Compound, Space group, Case, Method, Remark, Result
isolated neutral Cr–Hf atom pair, -, "b = 0 trajectory on the lowest electronic state found, as a function of relative translational energy", scalar-relativistic CCSD(T), "not checked against measurements; lacks spin-orbit coupling, which matters here; less sure, as one determinant describes the pair poorly", apsis of the collision at 1 eV 1.731 Å; apsis of the collision at 3 eV 1.622 Å; apsis of the collision at 10 eV 1.447 Å
LaAl2Ge2, P-3m1, r2SCAN structure, LAK, -, Fermi velocity averaged over the Fermi surface 7.28 ×10⁵ m/s
zinc blende GaN with Mg on 25% of the cation sites and Hf on 25% of the cation sites, -, "stress-free, one quasi-random Ga24Mg12Hf12N48 cell", DFT (r2SCAN), not checked against measurements, a-axis lattice constant 4.663 Å
gaseous TiF2(NH3)⁻, -, "doublet, anion of: amminedifluorotitanium", ωB97X-D3(BJ), -, Hirshfeld charge of the titanium atom -0.05 e; charge on each fluorine atom by Hirshfeld partitioning -0.36 e; Hirshfeld charge on the NH3 ligand -0.24 e; Ti Hirshfeld spin population 1.48; Hirshfeld spin density on each fluorine atom 0.01; sum of Hirshfeld atomic spin populations over the NH3 ligand -0.49
shorted thin-film capacitor of wurtzite-structured Al₀.₆₇Sc₀.₃₃N(0001) with Al-terminated RuAl(001) as top and bottom electrodes, -, "8 cation planes thick, ordered alloy with zigzag chains of the rarer cation, CsCl-type RuAl strained to fit the film, abrupt single-domain model, at the interface that the polarization points away from", r2SCAN+rVV10, not checked against measurements; the electrode is strained by up to 5.5%, "areal density of Sc(film)–Al(electrode) contacts 9.6 per nm²; minimum d(Sc–Al) across the interface (film Sc, electrode Al) 2.90 Å; average Sc(film)–Al(electrode) contact distance 3.05 Å"
a-InGaZnO (In:Ga:Zn = 2:1:3), -, "36 Zn atoms, quenched structure 2, no defects", LAK on r2SCAN geometries, such values missed their lab check; a learned potential made the glass, mean absolute C_Q(⁶⁷Zn) (all sites) 19.8 MHz; site-averaged magnitude of the ⁶⁷Zn NMR quadrupolar coupling C_Q (26 sites with 4 O in the first coordination shell) 19.9 MHz; site-averaged magnitude of the ⁶⁷Zn NMR quadrupolar coupling C_Q (9 sites with 5 O in the first coordination shell) 19.4 MHz
4H-carborundum, P6₃mc, "Ti atom occupying a Si lattice site (Ti_Si), 4H polytype, charge -1, spin 1/2, on the quasi-cubic site of Si, about C1 symmetry, nucleus: Si with 4 C at 1.83 to 1.90 Å, 3.15 Å from the atom with the most spin", PBEsol on HSE06 geometries, not fully relaxed; sensitive to the k-mesh, net spin within the atom's Voronoi cell 0.013 electrons
the gas-phase reaction AsMe2(NHtBu) → AsMe2 + NHtBu, -, -, PBE0-D3(BJ), not checked against measurements, ΔH_diss(298 K) of the bond 255.9 kJ/mol; reaction entropy at 298 K and 1 bar 192 J/(mol K)
"InGaZnO₄ (amorphous, quench rate = 3 K/ps)", -, "In atom (bonded to 6 O at 2.06 to 2.45 Å), quenched structure 2, no defects", LAK on r2SCAN geometries, "such values missed their lab check, which had only other elements; a learned potential made the glass", nuclear quadrupole interaction constant C_Q(¹¹⁵In) 224 MHz
amorphous Si₃N₄ with 4.3 NH₂ and 4.3 NH per 100 Å² of surface, -, "HfCl4 adsorbed on a full inhibitor layer of hexafluoroacetylacetone (enol) (bound by Hhfac + NH2* → C5HO2F6* + NH3; 1.7 per nm²), supercell area of 1.16 nm²", optB88-vdW//r2SCAN+rVV10, not checked against measurements; one patch of a glass that a learned potential made; the slab has a lower form, molecular adsorption energy (negative if bound) -0.83 eV
wurtzite GaN with 4.17% B on the cation sublattice, -, "biaxially strained (+3%) (0001) film, single Ga₄₆B₂N₄₈ SQS, coherent polarization reversal through the layered hexagonal phase", DFT (LDA), the same calculation in r2SCAN+rVV10 missed its lab check; real films switch at far lower fields, "Ec (intrinsic, max. path slope, forward) 36.4 MV/cm; homogeneous-switching coercive field from the path's steepest slope, backward 36.6 MV/cm"
a-InGaZnO (In:Ga:Zn = 1:1:4), -, "Zn atom (bonded to 6 O; 3.35 Å from the defect) at an O vacancy holding one H (charge +1; as H on metal; the missing O was bonded to 1 In and 3 Zn; nearest metals Zn at 1.9 Å, Zn at 1.9 Å, Zn at 1.9 Å, In at 2.4 Å and Zn at 3.4 Å)", DFT (r2SCAN), "not checked against measurements; a learned potential made the glass; without the cell's charged background, about 0.2 eV higher per unit of positive charge; with the core hole its sign may differ", "initial-state contribution to the Zn 1s binding energy shift from the average over Zn atoms in the defect-free film 0.00 eV; Zn 1s binding energy shift in the initial-state approximation, relative to the same atom without the defect 0.01 eV"
gas-phase reaction TiCp(NMe2)3 + H2O → TiCp(NMe2)2(OH) + HNMe2, -, -, r2SCAN-D4//PBE0-D3(BJ), not checked against measurements, ΔH_298K for the reaction -56.3 kJ/mol
(100)-oriented HfF₄ surface, -, "reaction Hf(SCH3)2* + F* + CH3SH(g) → Hf(SCH3)3* + HF(g) at a top Hf atom (originally bonded to 6 F), cell area 1.52 nm²", rev-vdW-DF2//r2SCAN+rVV10, not checked against measurements; a state may be metastable, ΔE_uptake of the ligand 0.89 eV
isolated neutral Sc–Kr atom pair, -, "unrestricted formalism, lowest electronic state obtained", scalar-relativistic r2SCAN, -, expectation value of the S² operator with the atoms 3.25 Å apart 1.25; expectation value of the S² operator with the atoms 3.5 Å apart 1.23
"free-standing HfO₂ slab (parent phase: monoclinic P21/c, orientation: (011), cation layers: 8)", -, adsorbate density 2 H₂O/37 Å² on each face, PBEsol on r2SCAN+rVV10 geometries, the same calculation in r2SCAN+rVV10 missed its lab check, "specific surface energy (mean of both faces, relative to the crystal and free H2O at 0 K) 0.16 J/m²; E_ads per H₂O on the clean slab (negative if exothermic) -1.716 eV"
clean Si(111)-2×2 with adatoms, -, "reaction NH3(g) → NH2* + H* (dissociative adsorption; NH2 goes to the Si adatom and H to the Si rest atom) at an adatom and the nearest rest atom (bare Si and bare Si), simulation cell of area 1.54 nm²", transition-state theory on rev-vdW-DF2//r2SCAN+rVV10, r2SCAN+rVV10 missed its lab check on barriers; a spin crossing wasn't calculated, base-10 logarithm of the forward reaction rate (s⁻¹ per vacant site) for the gaseous reactant at 1 Torr and 400 °C 4.2; base-10 logarithm of the forward reaction rate (s⁻¹ per vacant site) for the gaseous reactant at 1 Torr and 600 °C 3.7; base-10 logarithm of the forward reaction rate (s⁻¹ per vacant site) for the gaseous reactant at 1 Torr and 800 °C 3.5; base-10 logarithm of the forward reaction rate (s⁻¹ per vacant site) for the gaseous reactant at 1 Torr and 1000 °C 3.3
RhAl (rhodium aluminide), Pm3̄m, "Cu_Rh at the (110) APB, displacement vector 1/2[11̄1], after lateral displacement from the ideal structure", RPBE on r2SCAN geometries, not checked against measurements, segregation energy at the site closest to the fault plane (negative = bound) -0.729 eV
Si–N bond cleavage by aqueous OH⁻ in the silicon nitride cluster model Si(NH₂)₂F-NHSiH₃, -, "4 additional explicit water molecules, 1 M etchant, associative mechanism", ωB97M-V/SMD//B3LYP-D4, this method missed its lab check; ωB97M-V's Si-N barriers are far below those from measured etch rates, gas-phase electronic energy term in the Gibbs free energy barrier ΔG‡ at 25 °C -47.9 kJ/mol; implicit-solvent correction to the activation free energy at 25 °C 35.7 kJ/mol; ΔZPE‡ at 25 °C 10.8 kJ/mol; thermal enthalpy term ΔH‡_therm of the Gibbs energy of activation at 25 °C -1.5 kJ/mol; entropy term (-TΔS) of the free energy barrier at 25 °C 55.6 kJ/mol
reaction Mo((CH3)3CN)2(N(CH3)2)2* → Mo(CH3C(CH2)(CH3)N)((CH3)3CN)(N(CH3)2)2* + H* on Mo(110) precovered with 9.1 H per nm², -, A = 1.75 nm², harmonic transition-state theory on rev-vdW-DF2, "this method missed its lab check on clean surfaces' barriers; may be too fast, as any rise to the separated fragments isn't counted", "log10 k_fwd (s⁻¹) at 200 °C 4.0; log10 k_fwd (s⁻¹) at 300 °C 5.5; log10 k_fwd (s⁻¹) at 400 °C 6.5; log10 of the reactive sticking probability at 300 °C, assuming no blocking by the layer 0.0"
"rutile SnO₂(110), hydroxylated with 4.7 terminal OH/nm² and 4.7 bridging OH/nm²", -, "reaction O-H* + GaEt3 → O-GaEt2* + C2H6 (first ligand exchange), surface supercell of 1.29 nm²", transition-state theory on rev-vdW-DF2//r2SCAN+rVV10, r2SCAN+rVV10 missed its lab check on barriers; other bonds change too; sensitive to the slab's thickness, "log10 of the surface reaction rate constant in s⁻¹, starting from the adsorbed state, at 100 °C 7.4; log10 of the surface reaction rate constant in s⁻¹, starting from the adsorbed state, at 200 °C 8.5; log10 of the surface reaction rate constant in s⁻¹, starting from the adsorbed state, at 300 °C 9.3; log10 of the surface reaction rate constant in s⁻¹, starting from the adsorbed state, at 400 °C 9.8"
a-InGaZnO (In:Ga:Zn = 3:1:1), -, "Zn atom (bonded to 3 O; to 4 O without the defect; 3.51 Å from the defect) at an O vacancy holding two H (charge +2; as one H on metal and a hydroxyl; the missing O was bonded to 1 In and 3 Zn; nearest metals In at 2.0 Å, Zn at 2.1 Å, Zn at 2.3 Å, Zn at 2.8 Å and Zn at 3.1 Å)", DFT (r2SCAN), such values missed their lab check; a learned potential made the glass, QCC C_Q for Zn-67 54.1 MHz; asymmetry parameter of the nuclear quadrupole interaction 0.25
gas-phase DEA reaction ZrCl₄(CO) + e⁻ → ZrCl₃(CO)⁻ + Cl, -, -, PBE0-D3(BJ)//ωB97X-D3(BJ), not checked against measurements, thermodynamic threshold energy at 0 K 1.84 eV
aqueous cleavage of the Si-O bond of Si(CH3)2(CH2OC(O)(C(CH3)(=CH2)))-OCH3 by acid hydrolysis with H3O⁺, -, "3 additional explicit water molecules, 1 M etchant, associative mechanism", PBE0-D3(BJ)/SMD//B3LYP-D4, this method missed its lab check; the change with temperature is unreliable, base-10 logarithm of the per-bond Eyring rate in s⁻¹ at 80 °C and an etchant concentration of 1 mol L⁻¹ 2.1; base-10 logarithm of the per-bond Eyring rate in s⁻¹ at 160 °C and an etchant concentration of 1 mol L⁻¹ 2.1
As dangling bond (back-bonded to two Ga and one Al) near the Al₂O₃/As-terminated GaAs(001) interface, -, "1.0 Å into the GaAs from interface 2, the lower As-terminated (001) face of GaAs against Al2O3, total charge +1, reaction: As-H + H on an anion → bare As + H2", DFT (r2SCAN), "one path at one site in one model; the bonds that change differ from those named; an end point may not be fully relaxed; more than one step, with one saddle converged; the path dips below its start; the reactants have a lower arrangement; a lower spin state wasn't relaxed; not checked against measurements", ETS − EIS 0.17 eV
gas-phase reaction MoCl5 + Si(OCH3)(OSiH3)3 → Mo(OSi(OSiH3)3)Cl4 + CH3Cl, -, second reactant: a molecular model of a methoxy group; surface modeled: silica, PBE0-D3(BJ)//ωB97X-D3(BJ), not checked against measurements, enthalpy of the doublet transition state relative to the separated reactants at 298 K 149.0 kJ/mol
Pca2_1 HfO₂ with 12.5 cat.% La clustered on adjacent cation sites and compensating V_O on 3.12% of O sites, -, "mechanically free, Hf₂₈La₄O₆₂ cell, monodomain, long axis as 1, polarization as 3, sign of P taken from the fluorite reference", r2SCAN+rVV10, "not checked against measurements; the polar phase is strongly distorted; uncertain, as one strain is very soft; functionals disagree widely", piezoelectric tensor component d33 -1.8 pm/V
the gas-phase dissociative ionization e⁻ + GaH(NH3) → GaH⁺ + NH3 + 2 e⁻, -, -, CCSD(T)//ωB97X-D3(BJ), not checked against measurements, thermodynamic threshold energy at 0 K 8.85 eV
amorphous In-Ga-Zn oxide (In:Ga:Zn = 1:2:1), -, "Ga atom (bonded to 4 O; 3.14 Å from the defect) at interstitial H (charge +1; as a hydroxyl; nearest metals Zn at 2.4 Å, Zn at 2.5 Å, Zn at 2.7 Å, Ga at 3.1 Å and Ga at 3.1 Å)", LAK on r2SCAN geometries, such values missed their lab check; a learned potential made the glass, C_Q(⁷¹Ga) 35.0 MHz
bare RuAl(110), -, "Ru atom (in C8H10O2Ru; bonded to 6 C, and to 2 Al of the surface) of reacted tricarbonyl(2,3-dimethylbutadiene)ruthenium (split into C8H10O2Ru (on Al and Ru) and CO (on Ru)), coverage 1.00 per nm²", r2SCAN ΔSCF on r2SCAN+rVV10 geometries, "its lab check passed, but had no case like this; its calibration, in a metal, may not carry over; other products may be lower; less sure for a transition metal in a compound", "Ru 3d5/2 binding energy (referenced to the Fermi level, calibrated to one measured line) 279.78 eV"
a-InGaZnO (In:Ga:Zn = 1:1:2), -, "Ga atom (bonded to 5 O at 1.84 to 2.29 Å), quenched structure 1, no defects", LAK on r2SCAN geometries, such values missed their lab check; a learned potential made the glass, C_Q(⁷¹Ga) 23.4 MHz
thermal ALD of WSi₂ on Si-terminated tetragonal WSi₂(112) using WBr₅ and then SiH₄, -, "doses: 10 Pa for 2 s then 100 Pa for 10 s, with 5 s purges", a mean-field microkinetic model on r2SCAN+rVV10//rev-vdW-DF2 (worse than guessing on published processes), "this model missed its lab check; growth from the precursor alone may be false; some by-products' volatility is assumed; saturation is unsure, as dense layers rebuild the surface; no growth of WSi2; that may be false, as this functional puts deposition too far uphill", net Si gain per ALD cycle at a substrate temperature of 100 °C 0.00 atoms/nm²; net W gain per ALD cycle at a substrate temperature of 100 °C 0.00 atoms/nm²; net Si gain per ALD cycle at a substrate temperature of 200 °C 0.00 atoms/nm²; net W gain per ALD cycle at a substrate temperature of 200 °C 0.00 atoms/nm²